DFT results

We ran HSE06 hybrid DFT on a neutral zinc vacancy (6-fold site) in Mg1 O8 Sn2 Zn3 (Imm2, No. 44) (cell size N_atoms = 28) and found that its theoretical widest band gap in the vicinity of the Fermi level is 1.487 eV, its theoretical E_gap (HOMO-LUMO) is 0.000 eV and its maximum local spin moment is 0.368 μB.